Calculated properties

At the HSE06 level, C on B's site next to a vacancy of N in h-BN (P63/mmc) (at the measured lattice, charge +1, Cs symmetry, atom: the defect's C, with 2 N as neighbours) shows an ωE (stiffest axis, all other atoms clamped) of 1237 cm⁻¹.
According to r²SCAN, P on Si's site next to a vacancy of Si in 3C-SiC (F-43m) (3C polytype, charge -1, Cs symmetry, atom: the defect's P, with 4 C as neighbours) has an ωE (stiffest axis, all other atoms clamped) of 580 cm⁻¹, a middle principal Einstein frequency of the atom with the rest of the lattice held fixed of 502 cm⁻¹ and an Einstein-oscillator wavenumber ν̃_E for one atom vibrating along its axis of smallest force constant in an otherwise rigid lattice of 475 cm⁻¹.
According to r²SCAN, a complex of a C substitutional and a P substitutional (C_Ge–P_Ge) in diamond-cubic Ge (at the measured lattice, charge -1, C3v symmetry, atom: the defect's P, with 3 Ge as neighbours) has an ωE (stiffest axis, all other atoms clamped) of 305 cm⁻¹, a middle principal Einstein frequency of the atom with the rest of the lattice held fixed of 305 cm⁻¹ and an Einstein-oscillator wavenumber ν̃_E for one atom vibrating along its axis of smallest force constant in an otherwise rigid lattice of 227 cm⁻¹.
According to r²SCAN, a complex of a B-on-Al substitution and interstitial N (B_Al–N_i) in wurtzite AlN (charge +3, Cs symmetry, atom: the defect's N, with 2 N and 1 B as neighbours) (remark: the structure may be metastable in r2SCAN) has an ωE (stiffest axis, all other atoms clamped) of 1128 cm⁻¹, a middle principal Einstein frequency of the atom with the rest of the lattice held fixed of 949 cm⁻¹ and an Einstein-oscillator wavenumber ν̃_E for one atom vibrating along its axis of smallest force constant in an otherwise rigid lattice of 655 cm⁻¹.
According to r²SCAN, a complex of a S substitutional and a H interstitial defect (S_C–H_i) in cubic C (Fd-3m) (charge +1, C3v symmetry, atom: the defect's H, with 1 S as neighbours) has an ωE (stiffest axis, all other atoms clamped) of 3131 cm⁻¹, a middle principal Einstein frequency of the atom with the rest of the lattice held fixed of 1938 cm⁻¹ and an Einstein-oscillator wavenumber ν̃_E for one atom vibrating along its axis of smallest force constant in an otherwise rigid lattice of 1913 cm⁻¹.
According to r²SCAN, a complex of a W-on-In substitution and interstitial O (W_In–O_i) in bixbyite In2O3 (charge +3, C1 symmetry, atom: the defect's O, with 1 O, 1 W and 1 In as neighbours) has an ωE (stiffest axis, all other atoms clamped) of 710 cm⁻¹, a middle principal Einstein frequency of the atom with the rest of the lattice held fixed of 512 cm⁻¹ and an Einstein-oscillator wavenumber ν̃_E for one atom vibrating along its axis of smallest force constant in an otherwise rigid lattice of 306 cm⁻¹.
At the r²SCAN level, a complex of a N-on-O substitution and a Na-on-Zn substitution (N_O–Na_Zn) in zincite (ZnO) (charge -1, C3v symmetry, atom: the defect's N, with 3 Zn and 1 Na as neighbours) shows an ωE (stiffest axis, all other atoms clamped) of 586 cm⁻¹, a middle principal Einstein frequency of the atom with the rest of the lattice held fixed of 585 cm⁻¹ and an Einstein-oscillator wavenumber ν̃_E for one atom vibrating along its axis of smallest force constant in an otherwise rigid lattice of 384 cm⁻¹.